Calculated properties

Y4Te3Se5 (space group #42) | r2SCAN (remark: doubtful: the cell and its end members may not have kept one structure) | mixing energy relative to YTe2 and YSe2 in the P4/nmm structure: 33.39 meV per atom